Mn2PdAu (Pmmm) by DFT-r2SCAN → ⟨V_Bader⟩(Mn) 11.4 Å³, ⟨V_Bader⟩(Pd) 18.8 Å³, ⟨V_Bader⟩(Au) 21.2 Å³
LiCuIn2Te4 (I-4) by r2SCAN+rVV10 → ⟨V_Bader⟩(Li) 3.9 Å³, ⟨V_Bader⟩(Cu) 17.3 Å³, ⟨V_Bader⟩(In) 24.6 Å³, ⟨V_Bader⟩(Te) 44.5 Å³
RhPtBi2 (P-3m1) by DFT-r2SCAN → ⟨V_Bader⟩(Rh) 19.0 Å³, ⟨V_Bader⟩(Pt) 22.5 Å³, ⟨V_Bader⟩(Bi) 23.3 Å³
La6As3Te2Se (C2/m) by r2SCAN+rVV10 → ⟨V_Bader⟩(La) 23.7 Å³, ⟨V_Bader⟩(As) 35.5 Å³, ⟨V_Bader⟩(Te) 41.6 Å³, ⟨V_Bader⟩(Se) 35.8 Å³
Rh3Zn (C2/m) by DFT-r2SCAN → ⟨V_Bader⟩(Rh) 14.6 Å³, ⟨V_Bader⟩(Zn) 10.7 Å³
Y5Sc2 (C2/c) by DFT-r2SCAN → ⟨V_Bader⟩(Y) 30.2 Å³, ⟨V_Bader⟩(Sc) 33.5 Å³
CuGaRhS4 (P4_122) by DFT-r2SCAN → ⟨V_Bader⟩(Cu) 13.7 Å³, ⟨V_Bader⟩(Ga) 10.2 Å³, ⟨V_Bader⟩(Rh) 13.6 Å³, ⟨V_Bader⟩(S) 21.0 Å³
Au2Zn3 (P-3m1) by DFT-r2SCAN → ⟨V_Bader⟩(Au) 22.3 Å³, ⟨V_Bader⟩(Zn) 13.8 Å³
C12H8F2OS (P-1) by r2SCAN+rVV10 → ⟨V_Bader⟩(C) 10.5 Å³, ⟨V_Bader⟩(H) 6.2 Å³, ⟨V_Bader⟩(O) 18.0 Å³, ⟨V_Bader⟩(S) 7.1 Å³, ⟨V_Bader⟩(F) 15.6 Å³
HfAuGa (F-43m) by DFT-r2SCAN → ⟨V_Bader⟩(Hf) 14.9 Å³, ⟨V_Bader⟩(Au) 27.3 Å³, ⟨V_Bader⟩(Ga) 18.1 Å³
Nd2W3O12 (neodymium tungstate) (C2/c) by DFT-r2SCAN → ⟨V_Bader⟩(Nd) 16.2 Å³, ⟨V_Bader⟩(W) 10.1 Å³, ⟨V_Bader⟩(O) 15.1 Å³
Rb2OsF8 (Imm2) by DFT-r2SCAN → ⟨V_Bader⟩(Rb) 26.5 Å³, ⟨V_Bader⟩(Os) 9.1 Å³, ⟨V_Bader⟩(F) 14.6 Å³